crystal  symmetry  expt.  functional  calculated VBM–CBM gap [eV]
triclinic NaLa₈Ag₇O₁₆  P1̄  -  r2SCANh  4.00
Co20Al3B6  Fm-3m  -  r²SCAN  0.00
Ba3SrSi8O8N8  P1  -  HSE  5.60
Hf2ZrN4  C2/m  -  r²SCAN  1.24
PdSeO4  C2/c  -  HSE  3.15
AgMnBr4  P21/c  -  HSE  0.19
trigonal Ca₃Cu₂Sn₂P₄  P3̄m1  -  HSE  0.24
OsSbS  P21/c  band gap 1.2 eV (thermal gap, from data above 700 K, resistivity vs temperature)  HSE  1.99
Ca8Ti8Te7SO48  P312  -  r2SCANh  3.80
triclinic La₈YSc₇O₂₄  P1̄  -  HSE  5.89
rhombohedral MgSn₂O₃  R3̄  -  r²SCAN  1.47
orthorhombic MoCo₂  Cmcm  -  r²SCAN  0.00